Computed values

| crystal | space group | theory | result |
|---|---|---|---|
| SrPd | Cmcm | r2SCAN | magnetic moment per atom 0.0 μB per atom |
| BaPaWN4 | P4/nmm | r2SCAN+rVV10 | calculated band gap 0.0 eV |
| BiCu7Sc6O14 | R-3 | r2SCAN | mean atomic volume 13 Å³/atom |
| Co3Ni2Pt | C2/m | r2SCAN | shear modulus μ 99 GPa; Young's modulus of elasticity 260 GPa |
| V3W2O12 | Pbcn | r2SCAN | ΔH_f -2.4 eV per atom |
| MgTi2B6 | C2/m | r2SCAN | ΔH_f -0.8 eV per atom |
| CsTa5W10SnSb2 | C2/m | r2SCAN+rVV10 | mean surface energy of the equilibrium morphology 0.53 J/m2; fraction of the Wulff shape covered by the predominant {hkl} family 86 %; equilibrium morphology flatness 10.43; elongation of the crystal's equilibrium form 1.12; ECS sphericity 0.41 |
| Li5IrPt4In6 | F-43m | r2SCAN+rVV10 | magnetic moment per atom 0.0 μB per atom |
| LaPt2Al | P63/mmc | r2SCAN | shear modulus μ 37 GPa; Young's modulus of elasticity 101 GPa |
| LaAu3O6 | P-3m1 | HSE06 | calculated band gap 3.0 eV |
| CsRbSc4Hf4N10 | P2/m | r2SCAN | ΔH_f -1.8 eV per atom |
| Li2PdAl | P42/mmc | r2SCAN | compression modulus 74 GPa |